Calculated properties

| Formula | Case | Functional | Remark | E_CBM - E(2+/0) [eV] | E(2+/0) - E_VBM [eV] |
|---|---|---|---|---|---|
| self-trapped hole center in the peroxide configuration (q = +2) in a low-density (4.75 g/cm³) a-InGaZnO4 model | within a few Å of an O site at EV, initially d(O–Zn) = 1.85, 1.91 Å and d(O–In) = 2.08 Å | HISS | a learned potential made the glass; not checked against measurements, and a related check on crystals missed; one site in one model; includes a lasting rearrangement of the glass | 2.48 | 1.12 |